DFT results

Q: What does r²SCAN give for ScAl(BO3)2 [R-3]?
A: The Al quadrupolar coupling constant C_Q (absolute value) is 1.14 MHz, the highest NQR transition frequency for Al is 0.341 MHz, the EFG V_zz (B) is 2.86 ×10²¹ V/m², the EFG asymmetry (B) is 0.00, the B quadrupolar coupling constant C_Q (absolute value) is 2.81 MHz and the highest NQR transition frequency for B is 1.40 MHz.

Q: What does r2SCAN+SOC give for N [R-3c]?
A: The valence-band spin splitting Δ_v is 0.00 meV, the coefficient α of the SOC-induced valence-band spin splitting is 0.00 eV Å, the conduction band spin-splitting energy is 0.00 meV and the spin-splitting coefficient α_CB is 0.00 eV Å.

Q: What does r²SCAN give for In4GaSn [C2/m]?
A: The volume per atom is 26 A^3/atom.

Task: estimate the r2SCAN+rVV10 result for hexagonal Ge2Sb2Te5.
Answer: energy separation between the two highest valence bands 0.43 eV

Task: estimate the r²SCAN result for SrRhRuO6 [P312].
Answer: antiferromagnetic ordering temperature 284 K, mean-field transition temperature T_MF 532 K, Weiss temperature -445 K, magnon bandwidth 290 meV, maximum spin-wave velocity 28 km/s and slowest spin-wave velocity v_sw 7.1 km/s

Q: What does r²SCAN give for Ti5NiSn2 [Pm]?
A: The number of electrons in occupied 5p states per Sn atom is 3.3 and the E_F-referenced center of mass of the occupied Sn 5p partial DOS is -3.19 eV.

Task: estimate the r²SCAN result for La4Ge2N [Cmce].
Answer: avg. Im ε_inter for λ from 800 to 2500 nm 14

Q: What does r²SCAN give for La4Mg5Ge6 [Cmc21]?
A: The number of electrons in occupied 5d states per La atom is 2.1, the E_F-referenced center of mass of the occupied La 5d partial DOS is -2.24 eV, the number of electrons in occupied 4f states per La atom is 0.2, the E_F-referenced center of mass of the occupied La 4f partial DOS is -1.32 eV, the number of electrons in occupied 4s states per Ge atom is 1.5 and the E_F-referenced center of mass of the occupied Ge 4s partial DOS is -8.21 eV.